First-principles data

Q: What does DFT (r2SCAN) give for tetragonal Ce2Cu2In in P4/mbm (remark: the magnetic order is undecided)?
A: The largest atomic moment is 0.94 μB, the magnetisation is 0.00 T, the size of the spin polarisation at Fermi level is 0.0 % and the lead of parallel spins over the best other order is -2 meV per magnetic atom.

Task: estimate the DFT (r2SCAN) result for cubic Zr2CoNi in Fm-3m.
Answer: largest atomic moment 1.49 μB, magnetisation 0.03 T, size of the spin polarisation at Fermi level 4 % and lead of parallel spins over the best other order 22 meV per magnetic atom

Q: What does DFT (r2SCAN) give for URh2Zn2 in I4/mmm (remark: the magnetic order is undecided)?
A: The largest atomic moment is 1.98 μB, the magnetisation is 0.00 T, the size of the spin polarisation at Fermi level is 0.0 % and the lead of parallel spins over the best other order is -3.5 meV per magnetic atom.

Q: What does DFT (r2SCAN) give for monoclinic CuMgO2 in C2/m?
A: The largest atomic moment is 0.66 μB, the magnetisation is 0.00 T and the lead of parallel spins over the best other order is -8.2 meV per magnetic atom.

Q: What does r2SCAN+rVV10 give for hexagonal Y2Ni2I in P-6m2 (remark: the magnetic order is undecided)?
A: The largest atomic moment is 0.38 μB, the magnetisation is 0.06 T, the size of the spin polarisation at Fermi level is 44 % and the lead of parallel spins over the best other order is 0.0 meV per magnetic atom.

Q: What does DFT (r2SCAN) give for trigonal TiNi2P2 in P-3m1?
A: The largest atomic moment is 0.13 μB, the magnetisation is 0.06 T and the size of the spin polarisation at Fermi level is 0.0 %.

Q: What does r2SCAN+rVV10 give for Ca3La8N9H2 in R3m?
A: The largest atomic moment is 0.09 μB, the magnetisation is 0.02 T and the size of the spin polarisation at Fermi level is 8 %.

Q: What does r2SCAN+U give for BaSrFe2O6 in P4/mmm?
A: The largest atomic moment is 3.52 μB, the magnetisation is 0.78 T, the size of the spin polarisation at Fermi level is 77 % and the lead of parallel spins over the best other order is 19.6 meV per magnetic atom.

Q: What does DFT (r2SCAN) give for Mn3Fe6Ga3Ge2 in Pmm2?
A: The largest atomic moment is 3.18 μB, the magnetisation is 1.57 T, the size of the spin polarisation at Fermi level is 6 % and the lead of parallel spins over the best other order is 22 meV per magnetic atom.

Task: estimate the r2SCAN+U result for KCoO2 in P4/nmm.
Answer: largest atomic moment 2.68 μB and magnetisation 0.00 T

Q: What does DFT (r2SCAN) give for tetragonal CsFeF4 in P4/mmm?
A: The largest atomic moment is 3.94 μB, the magnetisation is 0.00 T and the lead of parallel spins over the best other order is -145 meV per magnetic atom.

Q: What does DFT (r2SCAN) give for TaCoAs in Pnma?
A: The largest atomic moment is 0.80 μB, the magnetisation is 0.22 T, the size of the spin polarisation at Fermi level is 6 % and the lead of parallel spins over the best other order is 15 meV per magnetic atom.

Q: What does DFT (r2SCAN) give for orthorhombic Fe2TlAs2 in Cmcm?
A: The largest atomic moment is 2.89 μB, the magnetisation is 0.00 T and the lead of parallel spins over the best other order is -243 meV per magnetic atom.

Task: estimate the DFT (r2SCAN) result for triclinic CuSnF6 in P-1.
Answer: largest atomic moment 0.80 μB, magnetisation 0.00 T and lead of parallel spins over the best other order -1 meV per magnetic atom

Task: estimate the DFT-PBE result for tetragonal La2Si in I4/mcm.
Answer: largest atomic moment 0.19 μB, magnetisation 0.13 T, size of the spin polarisation at Fermi level 14 % and lead of parallel spins over the best other order 2 meV per magnetic atom

Task: estimate the DFT (r2SCAN) result for NpAsSe in P21/m.
Answer: largest atomic moment 3.68 μB, magnetisation 0.00 T and size of the spin polarisation at Fermi level 0.0 %

Task: estimate the DFT (r2SCAN) result for rhombohedral Cs2KPd2 in R-3.
Answer: largest atomic moment 0.08 μB, magnetisation 0.00 T and lead of parallel spins over the best other order -7.3 meV per magnetic atom

Task: estimate the DFT (r2SCAN) result for orthorhombic V2RhIr in Amm2 (remark: the magnetic order is undecided).
Answer: largest atomic moment 0.37 μB, magnetisation 0.00 T, size of the spin polarisation at Fermi level 0.0 % and lead of parallel spins over the best other order -2 meV per magnetic atom

Q: What does DFT (r2SCAN) give for Rh2PdPt in R3m (remark: the magnetic order is undecided)?
A: The largest atomic moment is 0.31 μB, the magnetisation is 0.17 T, the size of the spin polarisation at Fermi level is 12 % and the lead of parallel spins over the best other order is 1 meV per magnetic atom.

Q: What does DFT (r2SCAN) give for tetragonal UAu2Pb in P4/mmm?
A: The largest atomic moment is 2.70 μB, the magnetisation is 0.00 T, the size of the spin polarisation at Fermi level is 0.0 % and the lead of parallel spins over the best other order is -23 meV per magnetic atom.

Task: estimate the DFT (r2SCAN) result for tetragonal MnCu2Be in P4/mmm.
Answer: largest atomic moment 3.84 μB, magnetisation 0.00 T, size of the spin polarisation at Fermi level 0.0 % and lead of parallel spins over the best other order -125 meV per magnetic atom

Q: What does DFT (r2SCAN) give for hexagonal FeCoAs in P-62m?
A: The largest atomic moment is 2.81 μB, the magnetisation is 0.00 T, the size of the spin polarisation at Fermi level is 0.0 % and the lead of parallel spins over the best other order is -7 meV per magnetic atom.

Task: estimate the DFT (r2SCAN) result for hexagonal GdCu2 in P6/mmm.
Answer: largest atomic moment 7.12 μB, magnetisation 0.00 T, size of the spin polarisation at Fermi level 0.0 % and lead of parallel spins over the best other order -11 meV per magnetic atom

Q: What does r2SCAN+rVV10 give for tetragonal LaMgSb2 in P4/nmm?
A: The largest atomic moment is 0.11 μB, the magnetisation is 0.04 T, the size of the spin polarisation at Fermi level is 40 % and the lead of parallel spins over the best other order is 15 meV per magnetic atom.